First-principles data

Compound & Symmetry & Theory & Spectral reflectance R(λ) at 450 nm [%] & Spectral reflectance R(λ) at 550 nm [%] & Spectral reflectance R(λ) at 633 nm [%] & Spectral reflectance R(λ) at 650 nm [%] \\
\hline
Y$_{2}$HfNiCu$_{2}$Al$_{3}$ & Amm2 & r2SCAN & 51 & 52 & 52 & 53 \\
Ag$_{6}$Au$_{2}$Al & C2/m & r2SCAN & 71 & 74 & 78 & 79 \\